Computed values

GGA-PBE predicts that LuAlO3 [R3c] has a ΔH_f of -3.21 eV per atom.
r²SCAN gives LiHF2 (lithium bifluoride) [R-3m] a ΔH_f of -2.46 eV per atom. When LiHF2 (R-3m) is measured, the formation enthalpy is -225.22 kcal/mol (298 K).
r²SCAN gives KTcCuH9 [Amm2] a ΔH_f of -0.10 eV per atom.
r²SCAN gives NbFe6Al6 [Immm] a ΔH_f of -0.27 eV per atom.